DFT results

crystal  space group  case  functional  result
Zn₂ScNO₂  Cmc2₁  in the Zn₂GaNO₂ lattice  r2SCAN meta-GGA  frequency of the lowest Γ-point optical mode (negative values denote imaginary frequencies) 102.0 1/cm
HfPtCuSi₂  I4̄m2  -  rev-vdW-DF2  near-Fermi-level density of states (DOS, window half-width ≈ 0.2 eV) 0.239 states/eV per atom